compound; case; functional; remark; result
OH-terminated α-cristobalite SiO2(101) bearing 4.9 single Si–OH groups per square nanometer; "C atom (in C9H23Al2O2; bonded to H, O and 2 C; one of 2 alike) of the adsorbed product of the step O-SiMe3* + [AlMe2(OiPr)]2 → O-Al2Me3(OiPr)2* + SiMe4 (earlier: SiMe3(NMe2) binds at O-H and loses NMe2 as HNMe2), 0.61 nm⁻² coverage"; PBEsol ΔSCF on r2SCAN+rVV10 geometries; "not checked against measurements; the product may have lower forms"; core-level C 1s binding-energy shift (relative to C bonded to H, O and 2 C in gaseous [AlMe2(OiPr)]2) -0.25 eV
(0001) face of ruthenium with 25% of its hcp hollows filled by oxygen in a 2×2 superstructure; C atom (bonded to 2 H, O and C) of intact adsorbed BuOH, 0.99 nm⁻² coverage; r2SCAN ΔSCF on r2SCAN+rVV10 geometries; not checked against measurements; "core-level C 1s binding-energy shift (relative to C bonded to 2 H, O and C in gaseous BuOH, after adding the adsorbate-free surface's work function) -0.69 eV; initial-state part of the C 1s shift (relative to C bonded to 2 H, O and C in gaseous BuOH, after adding the adsorbate-free surface's work function) 1.37 eV; final-state (screening) part of the C 1s shift (relative to C bonded to 2 H, O and C in gaseous BuOH, after adding the adsorbate-free surface's work function) -2.06 eV"